When an O atom (bonded to 2 In and 1 Zn at 1.98 to 2.09 Å) in a-InGaZnO (In:Ga:Zn = 2:1:3) (non-defective cell, melt-quench realization 5) is calculated with HSE06 on r2SCAN geometries (remark: such values missed their lab check; a learned potential made the glass), the ¹⁷O QCC (C_Q) is 5.26 MHz.

When an O atom (bonded to 2 In and 2 Zn; 3.33 Å from the defect) at an O vacancy (charge 0; the missing O was bonded to 4 Zn; nearest metals Zn at 1.6 Å, Zn at 1.6 Å, Zn at 1.7 Å, Zn at 2.1 Å and Ga at 3.5 Å) in a-InGaZnO (In:Ga:Zn = 5:1:6) is calculated with r2SCAN meta-GGA (remark: such values missed their lab check; a learned potential made the glass), the ¹⁷O QCC (C_Q) is -1.96 MHz and the asymmetry parameter of the nuclear quadrupole interaction is 0.44.

We ran HSE06 on r2SCAN geometries on an O atom (bonded to 4 In; 3.08 Å from the defect) at interstitial H (charge -1; as H on metal; nearest metals In at 1.9 Å, In at 2.1 Å, In at 2.9 Å, In at 3.3 Å and In at 3.4 Å) in amorphous In<sub>2</sub>O<sub>3</sub> (remark: such values missed their lab check; a learned potential made the glass; usually not the lowest form at this charge) and found that its ¹⁷O QCC (C_Q) is -1.62 MHz.

When an O atom (bonded to 2 In and 2 Zn; 3.61 Å from the defect) at interstitial H (charge -1; as a hydroxyl; nearest metals Zn at 2.2 Å, In at 2.5 Å, Zn at 2.5 Å, Zn at 2.6 Å and Zn at 2.7 Å) in amorphous ternary oxide containing indium and zinc in a mole ratio of 1 to 2 is calculated with LAK on r2SCAN geometries (remark: such values missed their lab check; a learned potential made the glass; it may ionize in a larger cell; metals trap two of the electrons, and in HSE06 such forms are almost never as stable as charge +1; includes a lasting rearrangement of the glass; the sign means little, as η is near 1), the ¹⁷O QCC (C_Q) is -1.63 MHz.

When an O atom (bonded to 3 In and 1 Ga; 3.53 Å from the defect) at interstitial H (charge +1; as a hydroxyl; nearest metals In at 2.4 Å, Ga at 2.4 Å, Ga at 2.5 Å, In at 2.6 Å and In at 3.8 Å) in amorphous ternary oxide containing indium and gallium in a mole ratio of 1 to 1 is calculated with HSE06 on r2SCAN geometries (remark: such values missed their lab check; a learned potential made the glass), the ¹⁷O QCC (C_Q) is 2.91 MHz.

We ran LAK on r2SCAN geometries on an O atom (bonded to 2 In and 1 Ga; 3.92 Å from the defect) at interstitial H (charge +1; as a hydroxyl; nearest metals In at 2.5 Å, In at 2.7 Å, In at 2.9 Å, In at 3.2 Å and In at 3.3 Å) in amorphous ternary oxide containing indium and gallium in a mole ratio of 3 to 1 (remark: such values missed their lab check; a learned potential made the glass) and found that its ¹⁷O QCC (C_Q) is 5.70 MHz.

When an O atom (bonded to 3 In; 3.42 Å from the defect) at interstitial H (charge +1; as a hydroxyl; nearest metals Zn at 2.3 Å, Zn at 2.4 Å, In at 2.6 Å, In at 2.8 Å and In at 2.9 Å) in amorphous In-Zn oxide (In:Zn = 1:3) is calculated with HSE06 on r2SCAN geometries (remark: such values missed their lab check; a learned potential made the glass), the ¹⁷O QCC (C_Q) is 5.07 MHz.

We ran r2SCAN meta-GGA on an O atom (bonded to 1 Ga and 2 Zn at 1.80 to 1.95 Å) in amorphous ternary oxide containing gallium and zinc in a mole ratio of 5 to 1 (non-defective cell, melt-quench realization 5) (remark: such values missed their lab check; a learned potential made the glass) and found that its ¹⁷O QCC (C_Q) is 5.31 MHz and its asymmetry parameter of the nuclear quadrupole interaction is 0.55.

We ran LAK on r2SCAN geometries on an O atom (bonded to 1 Ga and 2 Zn; 3.15 Å from the defect) at interstitial H (charge -1; as a hydroxyl; nearest metals Ga at 2.5 Å, Zn at 2.6 Å, Zn at 2.7 Å, Zn at 2.8 Å and Ga at 2.8 Å) in amorphous Ga-Zn oxide (Ga:Zn = 1:2) (remark: such values missed their lab check; a learned potential made the glass; metals trap two of the electrons, and in HSE06 such forms are almost never as stable as charge +1) and found that its ¹⁷O QCC (C_Q) is 3.82 MHz.

We ran LAK on r2SCAN geometries on an O atom (bonded to 2 In and 1 Ga; 2.50 Å from the defect) at interstitial H (charge +1; as a hydroxyl; nearest metals Zn at 2.3 Å, In at 2.4 Å, Ga at 2.6 Å, In at 2.6 Å and Ga at 2.8 Å) in a-InGaZnO (In:Ga:Zn = 1:2:1) (remark: such values missed their lab check; a learned potential made the glass) and found that its ¹⁷O QCC (C_Q) is 5.43 MHz.

We ran LAK on r2SCAN geometries on an O atom (of a hydroxyl; neighbours In at 2.22 Å (which has 6 O), In at 2.24 Å (5 O), In at 2.41 Å (4 O); H at 0.989 Å; 0.99 Å from the defect) at interstitial H (charge -1; as a hydroxyl; nearest metals Ga at 2.4 Å, In at 2.5 Å, In at 2.6 Å, In at 2.6 Å and In at 2.9 Å) in amorphous ternary oxide containing indium and gallium in a mole ratio of 2 to 1 (remark: such values missed their lab check; a learned potential made the glass; it may ionize in a larger cell; metals trap two of the electrons, and in HSE06 such forms are almost never as stable as charge +1) and found that its ¹⁷O QCC (C_Q) is -4.79 MHz and its asymmetry parameter of the nuclear quadrupole interaction is 0.09.

When an O atom (bonded to 2 Ga and 2 Zn; 3.00 Å from the defect) at an O vacancy with one H 2.0 Å away (charge -1; as H on metal; the missing O was bonded to 1 In and 2 Ga; the metals nearest to the vacant site are In at 1.5 Å, Ga at 2.0 Å, Ga at 2.6 Å, Zn at 3.3 Å and Ga at 3.4 Å) in amorphous In-Ga-Zn oxide (In:Ga:Zn = 2:3:1) is calculated with r2SCAN meta-GGA (remark: such values missed their lab check; a learned potential made the glass; it may ionize in a larger cell; metals trap two of the electrons, and in HSE06 such forms are almost never as stable as charge +1), the ¹⁷O QCC (C_Q) is -2.73 MHz and the asymmetry parameter of the nuclear quadrupole interaction is 0.51.